According to r2SCAN, an O atom (bonded to 1 Ga and 2 Zn; 2.49 Å from the defect) at an O vacancy holding one H (charge +1; as H on metal; the missing O was bonded to 2 Ga and 2 Zn; nearest metals Zn at 1.7 Å, Ga at 1.7 Å, Ga at 2.3 Å, Zn at 2.6 Å and Zn at 3.6 Å) in glassy InGaZnO$_{4}$ (remark: not checked against measurements; a learned potential made the glass; without the cell's charged background, about 0.2 eV higher per unit of positive charge; with the core hole its sign may differ) has an initial-state O 1s binding-energy shift (relative to its element's mean in the defect-free film) of 0.12 eV and an initial-state O 1s binding-energy shift (relative to the same atom without the defect) of -0.26 eV.